First-principles data

Compound & Symmetry & Case & Functional & Remark & Formation energy E$_f$ [eV] \\
\hline
ordered NaBr$_{0.75}$Cl$_{0.25}$ & No. 123 & neutral Xe in an interstitial position ($\mathrm{Xe_{i}}$), (001) biaxial strain ε = +1%, 32-atom cell, relative to the pure elements & PET-OMat-S (machine-learned potential) & - & 3.06 \\
MgSc4CdAl2 & R-3m & neutral Al-on-Cd antisite, 32-atom cell, from the pure elements & PET-MAD-S 1.6 (machine-learned potential) & - & -0.23 \\
ordered MgGe$_{0.5}$Si$_{0.5}$O$_3$ & No. 146 & neutral O self-interstitial ($\mathrm{O_{i}}$), vs. pure elements, 40 atoms/cell & SevenNet-l3i5 (machine-learned potential) & - & 2.45 \\
WC-type tantalum nitride & - & neutral H in an interstitial position ($\mathrm{H_{i}}$), N-rich environment, 36 atoms per supercell & PBE & doubtful: it includes the strain energy of another functional's geometry & 1.13 \\
SrTiO3 & Amm2 & neutral Ti vacancy, 30-atom cell, from the pure elements & PBE & - & 14.70 \\
Mo3 Nb1 S4 Se4 & No. 6 & neutral S monovacancy (VS) (site 1 of 4), vs. pure elements, 24 atoms/cell & PET-MAD-S 1.6 (machine-learned potential) & doubtful: it includes the strain energy of another functional's geometry & 3.12 \\
NiFe & R-3m & neutral Ni vacancy, 32-atom cell, Ni-rich & PBE & doubtful: it includes the strain energy of another functional's geometry & 1.99 \\
ordered Ga$_{0.25}$Al$_{0.75}$As & No. 38 & neutral Ga self-interstitial ($\mathrm{Ga_{i}}$), vs. pure elements, 64 atoms/cell & PBEsol & doubtful & 2.32 \\
Mg1 Sn1 Te4 Ti1 & - & neutral Ti monovacancy (VTi) in a sheet, vs. pure elements, 28 atoms/cell & WC & doubtful: it includes the strain energy of another functional's geometry & 1.73 \\
Ga1 In2 Sb3 & No. 156 & neutral In-on-Ga antisite (InGa), vs. pure elements, 24 atoms/cell & SevenNet-0 (machine-learned potential) & - & 0.01 \\
Ag4 Ba1 Sb2 & No. 166 & neutral Ag monovacancy (VAg) (7-fold site), vs. pure elements, 28 atoms/cell & PBEsol & - & 0.44 \\
Al2 As1 Ga1 P2 & No. 156 & neutral Ga-on-As antisite (GaAs), vs. pure elements, 24 atoms/cell & MACE-MPA-0+D3(BJ) (machine-learned potential) & - & 1.72 \\